Calculated properties

| formula | space group | system | method | remark | result |
|---|---|---|---|---|---|
| amorphous 2:3:1 indium-gallium-zinc oxide | - | O atom (neighbours Ga at 1.87 Å (which has 4 O), Ga at 1.93 Å (4 O), Ga at 1.94 Å (5 O); 2.69 Å from the defect) at an O vacancy (charge +2; the missing O was bonded to 1 In, 2 Ga and 1 Zn; nearest metals Zn at 2.2 Å, Ga at 2.3 Å, Ga at 2.3 Å, In at 2.5 Å and Ga at 3.3 Å) | r²SCAN with half a core hole | such values missed their lab check; a learned potential made the glass; includes a lasting rearrangement of the glass | O K-edge absorption onset shift relative to the same atom without the defect -0.75 eV; centre-of-gravity shift of the O K-edge absorption spectrum with respect to the same atom in the defect-free cell -0.32 eV |
| amorphous 1:3:6 indium-gallium-zinc oxide | - | O atom (bonded to 1 Ga and 3 Zn; 3.05 Å from the defect) at an O vacancy (charge 0; the missing O was bonded to 1 In, 1 Ga and 2 Zn; nearest metals Zn at 1.6 Å, Zn at 1.7 Å, In at 2.2 Å, Ga at 2.4 Å and Zn at 2.8 Å) | HSE06 on r²SCAN geometries | such values missed their lab check; a learned potential made the glass | C_Q (e²qQ/h) of ¹⁷O 3.72 MHz |
| fluorinated anatase TiO2(001) with 4.7 terminal F/nm², after 2:1 F-for-O substitution at 4.7 O/nm² | - | surface unit cell of 1.28 nm² | HSE06//r²SCAN+rVV10 | a rebuilt layer, which a real surface needn't reach | energy of the highest occupied electronic state in the slab's upper half, with the vacuum level at zero -10.28 eV; LUMO energy of the top half of the slab with respect to the vacuum level -6.39 eV |
| T-phase (P42/nmc) Hf0.5Zr0.5O2 (101) film with 6 layers of metal ions and vacuum on both sides | - | hkl for a, b, c = 3.6, 3.6, 5.2 Å, Hf and Zr on alternating planes, no adsorbates, 2 Lu_Hf and 1 V_O in each 45 Å² surface cell, dopants in the first subsurface cation layer | PBEsol on r²SCAN+rVV10 geometries | the same calculation in r2SCAN+rVV10 missed its lab check; the doped film is only metastable with the dopants in the middle; includes a rearrangement of a face with the dopants in the middle | segregation energy per Lu atom from the film center, negative if favored -0.491 eV per Lu |
| solid Mn(C13H19)(CO)2 (C13H19 has SMILES C=CCCc1c(C)c(C)c(C)[c-]1C) | - | molecular crystal, P21/c symmetry, primitive-cell Z = 4, hypothetical structure with the Re analogue as template | PBE0-D4//rev-vdW-DF2 | the same calculation in rev-vdW-DF2 missed its lab check on differences between like compounds | static-lattice sublimation energy 91.4 kJ/mol; latent heat of sublimation at 298 K, estimated by subtracting 2RT from the static energy 86.4 kJ/mol; D4 dispersion contribution to the static sublimation energy 101.8 kJ/mol |
| zinc-blende SiGe | - | Mn at the Si position, an ordered alloy, charge -1, spin 2, about Cs symmetry, nucleus: Si with 4 Ge at 2.37 to 2.41 Å, 3.95 Å from the atom with the most spin, mean of 2 alike | DD-PBE0 on HSE06 geometries | may be spin-contaminated; the isotropic part lacks core polarization | ²⁹Si isotropic hf coupling (Axx + Ayy + Azz)/3 -5.81 MHz; ²⁹Si anisotropic hyperfine parameter b (with A∥ = a + 2b) -0.40 MHz |
| bare Ge(100) in the p(2×2) buckled-dimer reconstruction | - | S atom (bonded to H and C, and to Ge of the surface) of intact adsorbed BuSH, at a coverage of 0.78/nm² | r²SCAN on r²SCAN+rVV10 geometries | - | ground-state Bader charge of S -0.01 e |
| the reactant complex of the gas-phase ligand exchange SiH2F2 + AlH3 → SiH3F + AlH2F | - | singlet | PW6B95-D3(BJ)//ωB97X-D3(BJ) | not checked against measurements | relative enthalpy at 298 K (vs. separated reactants) -40.7 kJ/mol |
| quartz (silica) | P3221, No. 154 | complex of Mg at the Si position and Ga at the Si position, charge 0, spin 1/2, about C1 symmetry, nucleus: Si with 4 O at 1.56 to 1.66 Å, 4.26 Å from the atom with the most spin | HSE | the isotropic part lacks core polarization | eigenvalue of A(²⁹Si) closest to zero -0.44 MHz; ²⁹Si principal hyperfine coupling constant (intermediate in magnitude) -0.46 MHz; silicon-29 hyperfine interaction along the principal axis of strongest coupling -1.24 MHz |
| gaseous Al(PH3) | - | name: (phosphine)aluminium | binary-encounter-Bethe (BEB) theory on G0W0 levels//ωB97X-D3(BJ) | this method missed its lab check | maximum total ionisation cross section by electron impact 10.6 Å² |
| SiH2(NH2)-H + HO2⁻ reaction in water oxidizing the Si-H bond (cluster model of hydrogen-rich nitride or polysilazane) | - | with 3 extra water molecules treated explicitly, 1 mol L⁻¹ etchant, oxidation via a multistep mechanism | ωB97M-V/SMD//B3LYP-D4 | this method missed its lab check; probably overstates the barrier, as another protonated group would leave first; probably too high, as this functional overestimates saddles with a long O-O bond | gas-phase electronic contribution to ΔG‡ at 25 °C 3.3 kJ/mol; continuum solvation component of the Gibbs free energy barrier at 25 °C 56.1 kJ/mol; zero-point component ΔE_ZPE of the Gibbs activation energy at 25 °C 3.6 kJ/mol; ΔH_therm contribution to ΔG‡(25 °C) -6.6 kJ/mol; −TΔS‡ at 25 °C 17.4 kJ/mol |
| hydroxylated bixbyite Y2O3(111) surface with 3.1 bridging OH/nm² | - | band of the Si-O stretch of O bonded to Si and two Y (one mode per cell) at the reacting site after the step O-H* + SiMe3(NMe2) → O-SiMe3* + HNMe2, 1.9 nm² supercell | GGA-PBEsol | the product may have lower forms | mean length of the bonds involved in the stretch 1.639 angstrom |
| In-Zn-O in the amorphous phase (In:Zn at. ratio 1:3) | - | O atom (bonded to 2 In and 2 Zn at 1.96 to 2.47 Å), quenched, defect-free, sample ID 7 | r²SCAN with semicore states | such values missed their lab check; a learned potential made the glass; the sign means little, as η is near 1 | C_Q (e²qQ/h) of ¹⁷O 1.64 MHz |
| AlN(10-10) with 1 ML NH2 atop surface Al and 1 ML H atop surface N (one per site) | - | band of the scissor of NH2 bonded to Al and Hf (one mode per cell) at the reacting site before the step N-H* + N-Hf(NH2)3* → (N)2Hf(NH2)2* + NH3 (earlier: HfCl4 binds at N-H and loses Cl as HCl, then NH3 replaces the grafted group's Cl with NH2, releasing HCl (three times)), 0.9 nm² supercell | GGA-PBEsol | another conformer than in r2SCAN+rVV10 | harm. freq. 1519 cm⁻¹ |
| *Al(CH3)I2 → *Al(CH3)I + *I over Mo(110) | - | - | optB88-vdW//rev-vdW-DF2 | the same calculation in rev-vdW-DF2 missed its lab check | ETS relative to the gas-phase reactant -3.89 eV |
| SiH2(NEt2)2 adsorbed on W(110), with half a layer of O in threefold hollows (2×1) | - | molecularly adsorbed at 0.59 per nm² | r²SCAN+rVV10 | at best metastable, as a reacted form is lower in r2SCAN+rVV10 | shortest Si-W bond length between adsorbate and surface 2.57 angstrom; shortest H-W bond length between adsorbate and surface 1.85 angstrom; largest Si-H bond length change upon adsorption 0.235 angstrom; largest Si-N bond length change upon adsorption 0.043 angstrom; largest C-N bond length change upon adsorption 0.027 angstrom |